Simulation summary

## oxygen vacancy near the HfSiO$_{4}$/Si(001) interface, 7.1 Å into the amorphous HfSiO4 from interface 1, the upper (001) face of Si against HfSiO4, total charge 0, reaction: the O vacancy + H2 → 2 H on its cations
HSE06 hybrid DFT results
remark: one path at one site in one model; not checked against measurements
IS energy referenced to the separated reactants, neutral site and gas-phase H$_{2}$: -0.16 eV
energy of the transition state with respect to the neutral site plus free H$_{2}$: 0.52 eV
final-state energy, E$_{FS}$, with the bare neutral site and H$_{2}$ in the gas phase as the energy zero: -0.63 eV

## an O vacancy near the interface of amorphous Al2O3 on amorphous SiO2, 0.5 Å into the amorphous SiO2 from interface 1, total charge 0, reaction: the O vacancy + H2 → 2 H on its cations
r2SCAN meta-GGA results
remark: one path at one site in one model; not checked against measurements
IS energy referenced to the separated reactants, neutral site and gas-phase H$_{2}$: -0.03 eV
energy of the transition state with respect to the neutral site plus free H$_{2}$: 2.36 eV
final-state energy, E$_{FS}$, with the bare neutral site and H$_{2}$ in the gas phase as the energy zero: -0.38 eV